Simulation summary

Compound	Case	Functional	Electronic energy of the quintet relative to the triplet [eV]
gaseous MnCp2⁺	triplet, cation of: bis(cyclopentadienyl)manganese	B2GP-PLYP-D3(BJ)//ωB97X-D3(BJ)	0.80